Simulation summary

We ran DD-r²SCAN on Ge on Si's site next to Te on Si's site in diamond cubic Si [Fd-3m] (net spin 1 μB at charge +1 and 0 μB at charge 0) (remark: depends on the cell's size; such values missed their lab check) and found that its relaxation energy (charge +1, from the geometry of charge 0) is 0.02 eV, its Huang Rhys factor (charge +1, from the geometry of charge 0) is 0.56, its effective phonon energy (charge +1, along the +1/0 configuration coordinate) is 28 meV, its relaxation energy (charge 0, from the geometry of charge +1) is 0.01 eV, its Huang Rhys factor (charge 0, from the geometry of charge +1) is 0.54 and its effective phonon energy (charge 0, along the +1/0 configuration coordinate) is 27 meV.
We ran r²SCAN+rVV10 on the band of the bend of OH bonded to Ga and Hf (the lower in wavenumber of 2 such; one mode per cell) at the reacting site after the step O-H* + HfCl4 → O-HfCl3* + HCl on amorphous InGaZnO4 with 6.9 OH per nm² (1.2 nm² cell) (remark: such values missed their lab check in r2SCAN+rVV10; one small patch, and a learned potential made the glass; the product may have lower forms) and found that its harmonic wavenumber is 555 cm-1 and its harmonic wavenumber with D in place of H is 407 cm-1.
We ran harmonic transition-state theory on optB88-vdW//rev-vdW-DF2 on CH₃OH(a) → CH₂OH(a) + H(a) on Ru(0001) precovered with 2.9 trimethylenemethane/nm² (1.02 nm² cell, tmm: trimethylenemethane) (remark: the same calculation in rev-vdW-DF2 missed its lab check on clean surfaces' barriers) and found that its log10 of the forward rate constant in s⁻¹ (200 °C) is 1.6, its log10 of the forward rate constant in s⁻¹ (300 °C) is 3.1, its log10 of the forward rate constant in s⁻¹ (400 °C) is 4.2, its log10 of the backward rate constant in s⁻¹ (300 °C, per site at unit coverages) is 8.1 and its log10 of the reaction probability per collision from the gas (300 °C, if the layer doesn't block it) is -9.1.
When an O atom (bonded to 3 In and 1 Zn; to 4 In without the defect; 1.46 Å from the defect) at an O vacancy with one H 3.7 Å away (charge +1; as H on metal; the missing O was bonded to 3 In and 1 Zn; the metals nearest to the vacant site are Zn at 1.6 Å, In at 2.1 Å, In at 2.6 Å, Zn at 3.0 Å and In at 3.0 Å) in amorphous InGaZnO_x (In/Ga/Zn molar ratio 5/1/3) is calculated with r²SCAN (remark: not checked against measurements; a learned potential made the glass; without the cell's charged background, about 0.2 eV higher per unit of positive charge; with the core hole its sign may differ), the initial-state O 1s binding-energy shift (relative to its element's mean in the defect-free film) is -0.06 eV and the initial-state O 1s binding-energy shift (relative to the same atom without the defect) is -0.30 eV.
When cubic aluminum arsenide [#216] (under a constant hydrostatic pressure of 8 GPa, in shear on (111) along [11-2], other stresses relaxed, stress and strain counted from the hydrostatic state) is calculated with RPBE, the true shear stress (at 1.4% shear strain) is 0.44 GPa, the true shear stress (at 3.5% shear strain) is 1.02 GPa, the true shear stress (at 7% shear strain) is 1.88 GPa, the true shear stress (at 10.5% shear strain) is 2.58 GPa, the true shear stress (at 14% shear strain) is 3.12 GPa and the true shear stress (at 17.5% shear strain) is 3.52 GPa.
We ran HSE06 on a Si atom (bonded to 3 O at 1.63 to 1.64 Å; 0.0 Å from the defect's centre; 3.2 Å into the amorphous SiO2 from the interface) at a Si dangling bond (backed by three O) (charge 0; spin moment 1 μB; 3.2 Å into the amorphous SiO2 from the interface) in a stack of SiO₂/Si₀.₅Ge₀.₅(001) strained to Si (remark: one small model of the interface; the alloy is an ordered stand-in) and found that its intrinsic-atomic-orbital (IAO) charge of Si (ground state) is 1.40 e.
We ran LAK ΔSCF on r²SCAN geometries on an O atom (of a hydroxyl; neighbours Zn at 2.00 Å (which has 4 O), Zn at 2.05 Å (4 O), Zn at 2.06 Å (4 O); H at 0.980 Å; 0.98 Å from the defect) at interstitial H (charge -1; as a hydroxyl; nearest metals Zn at 2.3 Å, Zn at 2.4 Å, In at 2.4 Å, Zn at 2.5 Å and Ga at 3.3 Å) in amorphous InGaZnO_x (In/Ga/Zn molar ratio 2/1/2) (remark: a learned potential made the glass; it may ionize in a larger cell; metals trap two of the electrons, and in HSE06 such forms are almost never as stable as charge +1; without the cell's charged background, about 0.2 eV higher per unit of positive charge) and found that its core-level O 1s binding-energy shift (relative to its element's mean in the defect-free film) is 1.63 eV.
We ran TASK on r²SCAN geometries on bulk SiGe (F-43m) in which 1.56% of the germanium sites are occupied by manganese (impurity density 3.7×10²⁰ cm⁻³) (ordered alloy, periodic array of neutral dopants, at the undoped r2SCAN lattice, no spin-orbit coupling) (remark: not checked against measurements; its carriers are neither clearly free nor bound; the valence band edge is ill-defined) and found that its mean energy of the majority-spin Mn d level in the valence band (above the valence band edge) is -0.11 eV, its bottom of the majority-spin Mn d level in the valence band (above the valence band edge) is -0.11 eV, its top of the majority-spin Mn d level in the valence band (above the valence band edge) is -0.10 eV, its filling of the majority-spin Mn d level in the valence band is 97 % and its share on Mn of the majority-spin Mn d level in the valence band is 26 %.
We ran r²SCAN+rVV10 on layered hexagonal (held flat) AlN with Zn on 12.5% of the cation sites and Sn on 12.5% of the cation sites (stress-free, one quasi-random Al36Zn6Sn6N48 cell) (remark: not checked against measurements) and found that its lattice constant a is 3.346 Å and its lattice constant c is 4.350 Å.
We ran rev-vdW-DF2 on the reaction Ni(iPr-dad)2* → Ni(iPr-dad)* + iPr-dad* on Al/Ni-terminated NiAl(110) precovered with 1.8 CH3CH(CH2)CH3 per nm² (1.64 nm² cell, iPr-dad: 1,4-diisopropyl-1,4-diazabutadiene) (remark: DFT didn't follow the whole path) and found that its Ni-N distance in the transition state (breaking bond) is 2.71 Å, its magnitude of the transition state's imaginary frequency (rigid slab) is 60 cm-1, its net Bader charge on the adsorbate in the transition state is -1.29 e and its zero-point correction to the forward barrier is -0.06 eV.
We ran rev-vdW-DF2 on Rh(acac)(cod) adsorbed on Rh(111) precovered with 7.6 O per nm² (1.57 nm² cell, acac: acetylacetonate, cod: 1,5-cyclooctadiene) (remark: the layer rearranges into a higher form than its reference, and a lower one may exist; the layer has a lower arrangement that the search missed; the search may have missed a lower arrangement of the layer) and found that its longest Rh-C bond length within the adsorbate is 2.13 Å.
We ran PBEsol on perovskite KNbO3 ((111) film at -2% biaxial strain, space group R3m, pseudocubic axes a ≤ b ≤ c, single domain at 0 K and fixed strain) (remark: the same calculation in r2SCAN+rVV10 missed its lab check; the cell is polar, so this may be a frozen ferroelectric's response) and found that its mean static permittivity is 56.1, its static permittivity normal to the film is 42.8, its static permittivity along a is 56.1, its static permittivity along b is 56.1 and its static permittivity along c is 56.1.